Simulation summary

(110) Ti2Pd3 surface [Cmcm], film 13.3 angstroms in thickness by r2SCAN → density of states within about 0.2 eV of the Fermi energy 0.781 states/eV per atom
CaGe2P2 [R-3m], substitutional Sn on the Ge site, site fraction 1/14 by r²SCAN+rVV10 → lattice parameter along the a axis 3.828 angstrom, c-axis lattice parameter 24.49 angstrom, average bond length at the dopant site (3 nearest neighbors) 2.649 angstrom, change in cell volume per atom 1.518 %
(110) Y3Cu2Al surface [P4/mmm], film 4.9 angstroms in thickness by r²SCAN+D3(BJ)-ATM → calculated electronic band gap 0.00 eV
YCo3Ga2 [P6/mmm], neutral Ga interstitial, 36-atom cell, from the pure elements by PBEsol → formation energy 0.91 eV